Calculated properties

Q: What does MACE-MPA-0 (machine-learned potential) give for FeVF6 in R-3, No. 148 (-2% biaxial strain in the (0001) plane)?
A: The minimum optical phonon frequency ω_min at the Γ point (imaginary modes negative) is 68.43 cm-1.

Task: estimate the r2SCAN+D3(BJ) result for orthorhombic CaGeO3 perovskite (+0.5% uniaxial strain along [001]).
Answer: minimum optical phonon frequency ω_min at the Γ point (imaginary modes negative) 150.6 cm-1, average ε∞ 4.053 and static refractive index n(0) averaged over directions 2.013

Q: What does PET-OMAD-S (machine-learned potential) give for TiSi4C5 in I-4?
A: The minimum optical phonon frequency ω_min at the Γ point (imaginary modes negative) is 275.0 cm-1.

Q: What does DFT (PBEsol) give for PdCo4Pt in P2/m, No. 10?
A: The minimum optical phonon frequency ω_min at the Γ point (imaginary modes negative) is 95.22 cm-1.

Task: estimate the DFT (r2SCAN) result for InKCl3 in R3, No. 146 (+1% biaxial strain in the (0001) plane).
Answer: minimum optical phonon frequency ω_min at the Γ point (imaginary modes negative) 49.85 cm-1, average ε∞ 3.109 and static refractive index n(0) averaged over directions 1.763

Q: What does PET-OMat-S (machine-learned potential) give for AlZn2PdY4 in R-3m, No. 166?
A: The minimum optical phonon frequency ω_min at the Γ point (imaginary modes negative) is 58.87 cm-1.

Task: estimate the DFT (PBEsol) result for IrSbP in P21/c, No. 14 (-3% biaxial strain in the (001) plane).
Answer: minimum optical phonon frequency ω_min at the Γ point (imaginary modes negative) 99.44 cm-1

Task: estimate the MACE-MPA-0 (machine-learned potential) result for Pd2ScMg2 in C2/m, No. 12.
Answer: minimum optical phonon frequency ω_min at the Γ point (imaginary modes negative) 74.23 cm-1

Task: estimate the DFT (LDA) result for LaTeF in P-6m2, No. 187.
Answer: minimum optical phonon frequency ω_min at the Γ point (imaginary modes negative) 118.5 cm-1

Q: What does DFT (r2SCAN) give for RuNiSrGe2 in I-4m2, No. 119 (-1.5% biaxial strain in the (001) plane)?
A: The minimum optical phonon frequency ω_min at the Γ point (imaginary modes negative) is 129.6 cm-1.

Q: What does DFT (PBEsol) give for Ga2Fe6C in P4/mmm, No. 123?
A: The minimum optical phonon frequency ω_min at the Γ point (imaginary modes negative) is 141.6 cm-1.

Q: What does DFT (PBEsol) give for KCuH2 in C2/m (+2% uniaxial strain along [001])?
A: The minimum optical phonon frequency ω_min at the Γ point (imaginary modes negative) is 64.03 cm-1, the average ε∞ is 4.578 and the static refractive index n(0) averaged over directions is 2.140.

Q: What does PET-OMAD-S (machine-learned potential) give for In2Se in P-3m1, No. 164 (on the lattice of In2Te)?
A: The minimum optical phonon frequency ω_min at the Γ point (imaginary modes negative) is 63.32 cm-1.

Task: estimate the DFT (r2SCAN) result for herzenbergite (SnS) (+3% biaxial strain in the (001) plane, other dimensions held).
Answer: minimum optical phonon frequency ω_min at the Γ point (imaginary modes negative) 32.17 cm-1

Q: What does BLYP give for LiHfCu4 in F-43m?
A: The minimum optical phonon frequency ω_min at the Γ point (imaginary modes negative) is 96.00 cm-1.

Task: estimate the SevenNet-0 (machine-learned potential) result for CuTi2B2 in P4/mbm, No. 127.
Answer: minimum optical phonon frequency ω_min at the Γ point (imaginary modes negative) 148.5 cm-1